We ran transition-state theory with Eckart tunneling on r2SCAN-D4//ωB97X-D3(BJ) on the gas-phase reaction CH3C(O)OH + cyclo[CH2SiH2CH2SiH2] → CH3SiH2CH2SiH2OC(CH3)O (second reactant: a molecular model of a carbosilane ring of two Si; surface modeled: a low-k organosilicate) (remark: not checked against measurements) and found that its log10(k∞/cm³ molecule⁻¹ s⁻¹) at 100 °C is -26.4, its log10(k∞/cm³ molecule⁻¹ s⁻¹) at 200 °C is -24.1, its log10(k∞/cm³ molecule⁻¹ s⁻¹) at 300 °C is -22.6 and its log10(k∞/cm³ molecule⁻¹ s⁻¹) at 400 °C is -21.4.
When Re vacancy in Al6Re (Cmcm) is calculated with DFT (r2SCAN) (remark: this method missed its lab check on diffusion in compounds), the E_f,eff (300 °C, stoichiometric composition) is 1.20 eV.
When the reaction cyclo[C(CHC)CCCHCH]* → cyclo[CCCCHCH]* + CHC* on Ru(10-15) is calculated with r2SCAN+rVV10//rev-vdW-DF2 (remark: the same calculation in rev-vdW-DF2 missed its lab check), the ETS − EIS, with the adsorbed reactant as initial state is 1.21 eV.
We ran scalar-relativistic CCSD(T) on the cobalt–antimony neutral-atom pair in isolation (lowest electronic state found, spin-unrestricted) (remark: unlike r2SCAN's) and found that its excess of α over β electrons at an interatomic distance of 1.4 Å is 0.00, its excess of α over β electrons at an interatomic distance of 1.6 Å is 0.00, its excess of α over β electrons at an interatomic distance of 1.8 Å is 0.00 and its excess of α over β electrons at an interatomic distance of 2.2 Å is 2.
We ran HSE06 + Boltzmann transport with a constant relaxation time on YNiSi3 (Cmmm, orthorhombic) (r2SCAN structure, axes a < c < b) (remark: the same calculation in r2SCAN missed its lab check on Hall coefficients for a constant mean free path; a component's sign depends on the scattering that is assumed; so anisotropic that a polycrystal's value can lie far from the mean) and found that its ordinary low-field Hall coefficient RH for B ∥ a at 295 K (negative for electrons) is 1.35 ×10⁻¹⁰ m³/C, its ordinary low-field Hall coefficient RH for B ∥ b at 295 K (negative for electrons) is 2.70 ×10⁻¹⁰ m³/C, its ordinary Hall resistivity per unit field ρH/B at 295 K for weak B along c (negative for electron-like conduction) is -0.027 ×10⁻¹⁰ m³/C and its low-field ordinary Hall constant at 295 K, averaged over field directions (positive if hole-like) is 1.34 ×10⁻¹⁰ m³/C.
We ran ωB97M-V/SMD//B3LYP-D4 on the first intermediate in the aqueous cleavage of the Ge-Ge bond of Ge(GeH3)(OH)2-GeH3 (a cluster model of germanium) by HF with acetic acid (3 further explicit waters, etchant at 1 mol/L, its parts already together, associative path; at this point: adduct) and found that its Ge-Ge WBO (bond to leaving group) is 0.94, its IAO atomic charge at the Ge centre is 0.92 e, its leaving Ge atom charge (IAO) is 0.28 e and its Wiberg bond order of the new Ge–F bond is 0.42.
We ran r2SCAN ΔSCF on r2SCAN+rVV10 geometries on an N atom (in C6H18HfN3; bonded to 2 C and Hf; one of 2 alike) of reacted Hf(NMe2)4 (split into C6H18HfN3 (on Mo and O) and C2H6N (on Mo)) on Mo(110) with half a monolayer of O adsorbed at three-fold hollows in a (2×1) pattern (coverage 0.89 per nm²) (remark: not checked against measurements; other products may be lower) and found that its initial-state contribution to the N 1s core-level shift relative to N bonded to 2 C and Hf in gas-phase Hf(NMe2)4, with the work function of the adsorbate-free surface added is 1.49 eV.
We ran hybrid DFT (HSE06) on a defect pair of substitutional fluorine on the oxygen site and substitutional carbon on the oxygen site in cubic In2O3 (in its lowest form at each charge) (remark: the pair may not be bound; its two charges lie on unlike sites or axes; not checked against measurements) and found that its charge-state transition level (3+/1+) referenced to the VBM is 2.39 eV, its pressure derivative of the (+3/+1) level position above the valence-band maximum is -27 meV/GPa and its pressure derivative of the (+3/+1) level depth below the conduction-band minimum is 64 meV/GPa.
We ran transition-state theory on CCSD(T)//PBE0-D3(BJ) on the gas-phase reaction Si(NMe2)3(OtBu) → Si(NMe2)3(OH) + Me2C=CH2 (remark: not checked against measurements) and found that its decadic logarithm of k∞ in s⁻¹ at a temperature of 200 °C is -13.4, its decadic logarithm of k∞ in s⁻¹ at a temperature of 300 °C is -8.6 and its decadic logarithm of k∞ in s⁻¹ at a temperature of 400 °C is -5.2.
When orthorhombic PdGe (r2SCAN structure, axes b < a < c) is calculated with r2SCAN + SOC + Boltzmann transport with a constant relaxation time (remark: the same calculation in r2SCAN missed its lab check on Hall coefficients for a constant mean free path; a component's sign depends on the scattering that is assumed), the ordinary low-field Hall coefficient RH for B ∥ a at 295 K (negative for electrons) is -0.165 ×10⁻¹⁰ m³/C, the ordinary low-field Hall coefficient RH for B ∥ b at 295 K (negative for electrons) is -2.64 ×10⁻¹⁰ m³/C, the ordinary Hall resistivity per unit field ρH/B at 295 K for weak B along c (negative for electron-like conduction) is 0.618 ×10⁻¹⁰ m³/C and the low-field ordinary Hall constant at 295 K, averaged over field directions (positive if hole-like) is -0.729 ×10⁻¹⁰ m³/C.
When a RuO2(110)/BaTiO3(001)/RuO2(110) capacitor (P4mm film, O-terminated electrodes) under short-circuit conditions (11 cation planes thick, ending in TiO2, rutile RuO2 strained to fit the film, abrupt single-domain model) is calculated with r2SCAN+rVV10 (remark: not checked against measurements), the zero-field P⊥ of the film-center structure is 19.6 μC cm⁻², the mid-film ε⊥ (vs. bulk clamped to the film's in-plane lattice) is -0.5 % and the average out-of-plane polar cation–anion displacement in the bulk is 0.14 Å.
We ran rev-vdW-DF2 on a 4-atom tantalum nucleus on the clean α-Al2O3(0001) surface (lowest form found, unreacted with the surface) (remark: the same calculation in r2SCAN+rVV10 missed its lab check; the flat form isn't level) and found that its binding energy per atom relative to isolated adatoms (positive = bound) is 2.04 eV, its binding energy of one atom to the rest of the adsorbed cluster, relative to an isolated adatom (positive if bound) is 3.05 eV, its E_form per atom (vs. bulk metal) is 2.47 eV, its Eb/n relative to isolated gas-phase atoms (positive = bound) is 5.79 eV and its fragmentation energy into adsorbed clusters of 2 and 2 atoms is 4.22 eV.
We ran r2SCAN+rVV10 on a freestanding Hf0.5Zr0.5O2 membrane with (101) faces and 3 cation layers, derived from the tetragonal P42/nmc polymorph (indexed on a 3.6 × 3.6 × 5.2 Å cell, Hf and Zr in alternate planes, bare) (remark: not checked against measurements) and found that its E_rel of the parent crystal (reference: bulk monoclinic P21/c) is 94.9 meV per cation.
When an In atom (with a share of the trapped electrons; neighbours O at 2.11, 2.13 and 2.31 Å; nearest metal In at 2.95 Å; 3.27 Å from the defect) at interstitial H (charge -1; as a hydroxyl; nearest metals In at 2.4 Å, In at 2.6 Å, Zn at 2.6 Å, In at 2.6 Å and In at 3.3 Å) in amorphous indium gallium zinc oxide with an atomic ratio of In:Ga:Zn = 2:1:1 is calculated with HSE06 ΔSCF on r2SCAN geometries (remark: not checked against measurements; a learned potential made the glass; it may ionize in a larger cell; metals trap two of the electrons, and in HSE06 such forms are almost never as stable as charge +1; without the cell's charged background, about 0.2 eV higher per unit of positive charge), the ΔBE(In 3d) relative to the In mean in the defect-free film is -0.40 eV.
When CHF3 on alpha-cristobalite SiO2(101) bearing 4.9 surface Si-CH3 groups per nm² (coverage 0.61 per nm², intact) is calculated with RPBE-D3//r2SCAN+rVV10 (remark: not checked against measurements), the ΔE_ads (negative means binding) is -0.24 eV.
We ran RPBE//r2SCAN+rVV10 on the reaction Si2H6(g) → Si2H5* + H* (dissociative adsorption) at the two atoms of one dimer (bare Si and bare Si) on clean Si(001)-2×1 at an in-plane strain of +3.0% (2.51 nm² cell) (remark: not checked against measurements) and found that its reactant adsorption energy (negative if bound) is 0.13 eV and its E(product) − E(separated reactants) is -1.71 eV.
We ran ωB97M-V//ωB97X-D3(BJ) on the gas-phase dissociation WCl5(OMe2)⁻ → WCl4(OMe2)⁻ + Cl (remark: not checked against measurements; far from the other functionals) and found that its reaction energy for dissociation at 0 K is 3.94 eV.
When interstitial H next to interstitial H in monoclinic HfO2 (P21/c) (net spin 1 μB at charge +1 and 0 μB at charge 0, in a metastable form at charge 0) is calculated with HISS + one-dimensional multiphonon theory with HSE06 coupling (remark: one charge is never the lowest (negative U); a lower electronic state was found; near or past the s-wave limit, so it only shows fast capture; such values missed their lab check badly, and real capture can be far faster), the direct NMP electron capture cross section, 300 K, charge state +1 is 3.7e-13 cm².
When oxygen vacancy in 3:1:1 amorphous In-Ga-Zn oxide (In:Ga:Zn cation ratio) (Fermi level at the conduction band minimum, against ½O2) is calculated with DD-PBE0 (remark: a learned potential made the glass; not checked against measurements), the std. dev. over samples of E_f at the most stable site, charge +2 is 0.37 eV and the std. dev. over samples of E_f at the most stable site, charge 0 is 0.14 eV.
When a free-standing (112)-oriented anatase TiO2 film (I41/amd, 10 cation layers thick) (bare) is calculated with r2SCAN+rVV10 (remark: not checked against measurements; the k-mesh can miss a band edge), the ionization energy averaged over both surfaces is 8.16 eV, the E_vac − E_CBM averaged over both faces is 5.56 eV and the calculated band gap (counting any surface states) is 2.59 eV.
When adsorbed CH3O on the (211) surface of rhodium (1.07 nm² cell) is calculated with RPBE//rev-vdW-DF2 (remark: the surface itself rearranges; may be far too high, as forms that rebuild the surface were set aside), the coverage-dependent average formation energy per adsorbate, θ = 14.1 nm⁻², relative to CH4, H2O and H2 in the gas phase is 2.81 eV.
We ran DFT (r2SCAN) on planar-constrained hexagonal h-ZnO with 33.3% of the cations replaced by Mg (clamped to the wurtzite phase's (0001) plane at -1% biaxial strain, one quasi-random Zn32Mg16O48 cell) (remark: the same calculation in HSE06 missed its lab check) and found that its calculated band gap (counting any defect levels) is 2.35 eV.
We ran BEEF-vdW on rescaled rev-vdW-DF2 geometries on Ag substituting for one Si atom at a depth of 4.1 Å in Si-terminated NbSi2(10-12) (remark: the same calculation in rev-vdW-DF2 missed its lab check on pure metals) and found that its substitution energy of Ag for Si relative to bulk Ag and bulk Si is 2.64 eV.
When the Al adatom on the Al termination of C2/m-CuAl(11-1) (top atoms shifted to the lowest form found in the cut's own cell, cell with β = 125°) is calculated with PBEsol + transition-state theory with r2SCAN vibrations (remark: the same calculation in r2SCAN missed its lab check on pure metals' adatoms; its lowest form is Al vacancy plus 2 × Al adatom; a lower form of the defect may exist; this form of the face wouldn't be stable in equilibrium; the path runs obliquely to this direction), the log10 of the defect diffusion coefficient along [1-10] in cm²/s at 300 °C is -8.7.